Calculated properties

## OH-terminated m-ZrO2(-111) (4.5 bridging OH nm⁻²), Br atom (in Br3Zr; bonded to Zr, and to Zr of the surface) of the adsorbed product of the step O-H* + ZrBr4 → O-ZrBr3* + HBr, coverage = 0.75/nm2
PBEsol ΔSCF on r2SCAN+rVV10 geometries results
remark: not checked against measurements; the product may have lower forms
ΔBE(Br 3d5/2) vs. Br bonded to Zr in ZrBr4(g): -2.91 eV